Calculated properties

Compound; Space group; System; Method; Result; measured
Hf3GeSi; Cmmm, orthorhombic; -; r²SCAN; magnetization M 0.0 μB/atom; -
sodium chromium nitride Na2CrN2; Ibam, orthorhombic; (1 1 0) slab; PBEsol; surface formation energy 0.5 J/m2; -
Ba3Mn2Sc2Si2O5; I4/mmm, tetragonal; -; r²SCAN; "ρ_calc 4.95 g/cm^3; formation energy ΔEcp relative to the most competing phases 32 meV/atom; atomisation energy per atom 5.49 eV per atom; total density of states (TDOS) at EF 0.24 per eV per atom"; -
Mn2SiO4; R-3, rhombohedral; -; r²SCAN; bulk elastic modulus 114 GPa; Mn2SiO4 (olivine, Pnma): bulk modulus 128.8 GPa (single crystal, 298 K, adiabatic, Hill average of single-crystal constants, resonance)